Calculated properties

| Crystal | Space group | Case | Method | Theoretical band gap [eV] |
|---|---|---|---|---|
| F6KP(11-20) slab | #148 | film 14.6 angstroms in thickness | hybrid DFT (HSE06) | 9.61 |
| Pd3Cu | P63/mmc | (0001) surface, 4.4 Å film | r2SCAN+SOC | 0.00 |
| Ba2Bi2Sn(100) slab | #127 | film 12.6 angstroms in thickness | DFT (r2SCAN) | 0.00 |
| K2NiF4-type Ca2GeO4 | - | - | PBEsol0 | 5.76 |
| TaGaOCl4 | C2 | sheet, 3 layers | hybrid DFT (HSE06) | 2.64 |
| Sr2IrNiO6 | I4/m | (100) surface, 8.2 Å film | DFT (r2SCAN) | 0.00 |
| Co3Pd | #139 | - | hybrid DFT (HSE06) | 0.00 |
| C2TaZr | - | film with its surfaces parallel to the (010) planes, thickness ≈ 9 Å, Mo substituted for the outermost Ta | hybrid DFT (HSE06) | 0.00 |
| AgBaF5(100) slab | #2 | film 8.3 angstroms in thickness | hybrid DFT (HSE06) | 3.27 |
| O4PbZr(110) slab | #109 | film 7.4 angstroms in thickness | hybrid DFT (HSE06) | 2.67 |
| Ge3Zr | - | film with its surfaces parallel to the (001) planes, thickness ≈ 10 Å, Sc substituted for the outermost Zr | DFT (r2SCAN) | 0.00 |
| AlNi5(001) slab | #59 | film 9.9 angstroms in thickness | DFT (LDA) | 0.00 |
| Fe3Mn2 | #12 | - | BEEF-vdW | 0.00 |
| Cl6IrNaRb2 | #164 | - | r2SCAN+SOC | 2.21 |
| GaNiPtSc | #186 | - | HISS+SOC | 0.00 |
| GaNi2Ti(110) slab | #123 | film 6.4 angstroms in thickness | DFT (r2SCAN) | 0.00 |
| Rh2SnY(100) slab | #139 | film 4.5 angstroms in thickness | hybrid DFT (HSE06) | 0.00 |
| CsRbSrSn2S4 | Cm | - | DFT (LDA) | 0.79 |
| CaSr8(001) slab | #139 | film 8.8 angstroms in thickness | DFT (PBEsol) | 0.00 |
| ScSbS3 | C2/m | - | B3PW91 | 1.41 |
| HBiSe2O6 | Cc | sheet, 1 layer | HSE06+D3 | 5.18 |
| Br2ORb4(100) slab | #139 | film 5.4 angstroms in thickness | hybrid DFT (HSE06) | 1.89 |
| BaIn3Sr2 | - | film with its surfaces parallel to the (101) planes, slab thickness ca. 8 Å, Miller indices {310} in the underlying cubic lattice, Ga substitution at the outermost In positions | HSE12s | 0.00 |
| Cl6Cs2KRh | #225 | - | DFT (LDA) | 1.50 |